With one-shot HSE06 on r²SCAN+rVV10 orbitals and geometries, we obtain for a substrate-free HfO₂ film 6 cation layers thick, cut parallel to the (100) plane of the monoclinic P21/c crystal (27 Å² surface cell, 4 H₂O added to each of the top and bottom faces) (remark: not checked against measurements; some molecules are loosely bound and turn easily; sensitive to the arrangement of H; the k-mesh can miss a band edge) an ionisation energy (mean of both faces) of 8.47 eV, an electron affinity χ (two-surface average) of 2.54 eV and a computed bandgap energy (counting any surface states) of 5.93 eV.
With one-shot HSE06 on r²SCAN+rVV10 orbitals and geometries, we obtain for a freestanding MgO thin film with (100) surfaces and 8 cation layers derived from the Fm-3m rocksalt structure (2×2 cell, with 1 × (O replaced by 2 Cl) on each face per 35 Å² cell) (remark: this method missed its lab check; the k-mesh can miss a band edge) an ionization energy from the bulk VBM averaged over both surfaces of 9.39 eV.